Computed values

## HfO2 (hafnium oxide) [Pca2_1], complex formed by the H interstitial and an O interstitial, charge 0, spin 1/2, about C1 symmetry, nucleus: O with 1 H at 0.99 Å and 3 Hf at 2.14 to 2.40 Å, part of the defect, 2.29 Å from the atom with the most spin
DD-PBE0 on HSE06 geometries results
remark: this charge is never the stable one; the electron may be partly the host's own
isotropic hyperfine interaction with the oxygen-17 nucleus: -10.2 MHz
oxygen-17 anisotropic hyperfine constant b, defined by A∥ = a + 2b: -2.99 MHz
oxygen-17 quadrupole coupling constant (QCC): -4.55 MHz
site spin magnetisation (Voronoi-cell integration): 0.015 electrons

## beta-gallium oxide [C2/m], complex formed by a Ga monovacancy and the H interstitial, charge -1, spin 1/2, on the Ga site with 4 O at a mean 1.84 Å, about Cs symmetry, nucleus: O with 2 Ga at 1.98 Å, with the most spin
DD-PBE0 on HSE06 geometries results
isotropic hyperfine interaction with the oxygen-17 nucleus: -48.5 MHz
oxygen-17 anisotropic hyperfine constant b, defined by A∥ = a + 2b: -136 MHz
oxygen-17 quadrupole coupling constant (QCC): -14.8 MHz
site spin magnetisation (Voronoi-cell integration): 0.936 electrons

## theta-alumina, Al monovacancy, charge +1, spin 1, on the Al site with 4 O at a mean 1.77 Å, about C1 symmetry, nucleus: O with 3 Al at 1.76 to 1.84 Å, 7.72 Å from the atom with the most spin
HSE06 hybrid DFT results
remark: the state is in doubt
isotropic hyperfine interaction with the oxygen-17 nucleus: -2.98 MHz
oxygen-17 anisotropic hyperfine constant b, defined by A∥ = a + 2b: -1.98 MHz
oxygen-17 quadrupole coupling constant (QCC): 4.13 MHz
quadrupole asymmetry parameter: 0.21
site spin magnetisation (Voronoi-cell integration): 0.020 electrons
integrated s spin density inside the atomic PAW sphere: 0.001 electrons

## wurtzite ZnO [P63mc], F on O's site next to N on O's site, charge +1, spin 1/2, about Cs symmetry, nucleus: O with 4 Zn at 1.93 to 1.98 Å, 3.21 Å from the atom with the most spin, mean of 2 alike
HSE06 hybrid DFT results
isotropic hyperfine interaction with the oxygen-17 nucleus: -1.45 MHz
oxygen-17 anisotropic hyperfine constant b, defined by A∥ = a + 2b: -1.76 MHz
oxygen-17 quadrupole coupling constant (QCC): -0.56 MHz
quadrupole asymmetry parameter: 0.31
site spin magnetisation (Voronoi-cell integration): 0.008 electrons
p-orbital spin population in the atom's PAW sphere: 0.007 electrons

## monoclinic ZrO2 [P21/c], As on O's site, charge +2, spin 1/2, on the O site with 3 Zr at a mean 2.09 Å, about C1 symmetry, nucleus: O with 3 Zr at 2.10 to 2.23 Å and 1 As at 2.28 Å, 2.28 Å from the atom with the most spin
r²SCAN on HSE06 geometries results
remark: this charge is never the stable one; in a test radical the isotropic part was over 25% off the all-electron value
isotropic hyperfine interaction with the oxygen-17 nucleus: -23.3 MHz
oxygen-17 anisotropic hyperfine constant b, defined by A∥ = a + 2b: -9.38 MHz

## alpha-quartz SiO2 [P3221], Ga on Si's site next to interstitial H, charge -1, spin 1/2, about C1 symmetry, nucleus: O with 1 Si at 1.59 Å, 1 H at 1.66 Å and 1 Ga at 1.93 Å, 1.93 Å from the atom with the most spin
HSE06 hybrid DFT results
remark: this charge is never the stable one
isotropic hyperfine interaction with the oxygen-17 nucleus: -75.0 MHz
oxygen-17 anisotropic hyperfine constant b, defined by A∥ = a + 2b: -12.6 MHz
site spin magnetisation (Voronoi-cell integration): 0.082 electrons
integrated s spin density inside the atomic PAW sphere: 0.008 electrons
p-orbital spin population in the atom's PAW sphere: 0.058 electrons

## zircon (ZrSiO4), Si monovacancy, charge -1, spin 1/2, about C1 symmetry, nucleus: O with 2 Zr at 1.95 to 1.96 Å, 2.52 Å from the atom with the most spin
PBEsol on HSE06 geometries results
remark: the state is in doubt
isotropic hyperfine interaction with the oxygen-17 nucleus: -16.6 MHz
oxygen-17 anisotropic hyperfine constant b, defined by A∥ = a + 2b: -6.57 MHz
oxygen-17 quadrupole coupling constant (QCC): 0.35 MHz
site spin magnetisation (Voronoi-cell integration): 0.041 electrons

## bixbyite indium oxide, complex formed by a Mg-on-In substitution and an In monovacancy, charge -1, spin 1/2, on the In site with 6 O at a mean 2.18 Å and the In site with 6 O at a mean 2.19 Å, about C1 symmetry, nucleus: O with 4 In at 2.16 to 2.26 Å, 3.61 Å from the atom with the most spin
r²SCAN on HSE06 geometries results
remark: in a test radical the isotropic part was over 25% off the all-electron value
isotropic hyperfine interaction with the oxygen-17 nucleus: -6.42 MHz
oxygen-17 anisotropic hyperfine constant b, defined by A∥ = a + 2b: -3.65 MHz

## anatase titanium dioxide [I4_1/amd], Al-on-Ti substitution, charge +1, spin 1, about Cs symmetry, nucleus: O with 3 Ti at 1.91 to 2.02 Å, 2.71 Å from the atom with the most spin, mean of 2 alike
DD-PBE0 on HSE06 geometries results
remark: a lower, rearranged state exists
isotropic hyperfine interaction with the oxygen-17 nucleus: -5.38 MHz
oxygen-17 anisotropic hyperfine constant b, defined by A∥ = a + 2b: -4.69 MHz
oxygen-17 quadrupole coupling constant (QCC): 1.33 MHz
site spin magnetisation (Voronoi-cell integration): 0.061 electrons

## Si2N2O (disilicon dinitride oxide) [Cmc2_1], H interstitial, charge 0, spin 1/2, about Cs symmetry, nucleus: O with 2 Si at 1.62 Å, 2.34 Å from the atom with the most spin
PBEsol on HSE06 geometries results
remark: this charge is never the stable one
isotropic hyperfine interaction with the oxygen-17 nucleus: -22.4 MHz
oxygen-17 anisotropic hyperfine constant b, defined by A∥ = a + 2b: -5.68 MHz
oxygen-17 quadrupole coupling constant (QCC): -5.07 MHz
site spin magnetisation (Voronoi-cell integration): 0.034 electrons

## HfZrO4 [Pc], Ti on Hf's site, polar orthorhombic phase, Hf and Zr in alternate (001) planes, charge +1, spin 1/2, about C1 symmetry, nucleus: O with 1 Hf at 2.13 Å, 1 Ti at 2.14 Å, 1 O at 2.29 Å and 1 Zr at 2.29 Å, with the most spin
PBEsol on HSE06 geometries results
remark: a lower, rearranged state exists
isotropic hyperfine interaction with the oxygen-17 nucleus: -34.0 MHz
oxygen-17 anisotropic hyperfine constant b, defined by A∥ = a + 2b: -72.3 MHz
oxygen-17 quadrupole coupling constant (QCC): -6.56 MHz
site spin magnetisation (Voronoi-cell integration): 0.476 electrons

## periclase (magnesium oxide), Mg monovacancy, charge -1, spin 1/2, about C4v symmetry, nucleus: O with 6 Mg at 2.08 to 2.15 Å, 2.93 Å from the atom with the most spin, mean of 4 alike
r²SCAN on HSE06 geometries results
remark: HSE06, which gave the structure, may spread the hole too far; in a test radical the isotropic part was over 25% off the all-electron value
isotropic hyperfine interaction with the oxygen-17 nucleus: -3.55 MHz
oxygen-17 anisotropic hyperfine constant b, defined by A∥ = a + 2b: -5.49 MHz